formula	system	method	remark	Arrhenius E_des for intact molecular desorption at 250 °C [eV]	base-10 logarithm of the rate constant for desorption of the intact molecule in s⁻¹ at 150 °C	base-10 logarithm of the rate constant for desorption of the intact molecule in s⁻¹ at 250 °C	base-10 logarithm of the rate constant for desorption of the intact molecule in s⁻¹ at 350 °C	base-10 logarithm of the rate constant for desorption of the intact molecule in s⁻¹ at 450 °C
amorphous SiO2 with 4.1 × 10¹⁴ F atoms/cm²	RuO4 adsorbed, A = 1.45 nm² per cell	transition-state theory on optB88-vdW//r2SCAN+rVV10	not checked against measurements; one patch of a glass that a learned potential made; the slab has a lower form	0.49	9.3	10.5	11.2	11.7